According to SCAN, WCrN (P4/nmm) has a ΔE$_f$ of -0.2 eV/atom.
According to v2-sregTM, the cesium vanadium sulfide CsVS$_2$ (C2/c) has a magnetic moment of 0.0 μB per atom.
At the PBEsol level, the La-Cd-Ga-Al compound LaCdGa$_2$Al (I$\bar{4}$m2) (remark: without LO-TO splitting) shows an ω$_{max}$(Γ) of 245 cm⁻¹.
At the optB86b-vdW level, the palladium platinum antimonide PdPt$_2$Sb$_2$ (R$\bar{3}$m) (-2% [1$\bar{1}$00] uniaxial strain) shows a calculated energy band gap of 0.0 eV.
According to r²SCAN, the molybdenum indium oxide MoInO$_4$ (Cmmm) has a lattice parameter along the a axis of 6.650 Å, a unit cell dimension b of 6.785 Å, a lattice constant c of 3.201 Å, a density of 6.319 g cm⁻³ and a nearest-neighbor distance averaged over all atoms of 1.978 Å.
At the PBEsol level, the cobalt zirconium germanide Co$_2$ZrGe$_2$ (I4/mmm) ((110) biaxial strain, ε = +1.6%) shows a lowest ω$_{opt}$(Γ) (< 0 if imaginary) of 134.2 cm⁻¹.
At the r²SCAN level, YTlGeCl6 (P312) (on the lattice of YTlGeBr6) (remark: without LO-TO splitting) shows an ω$_{max}$(Γ) of 241 cm⁻¹.
According to r²SCAN, BaPt3Ga4 (P4/mmm) has a volume of 20 A^3/atom.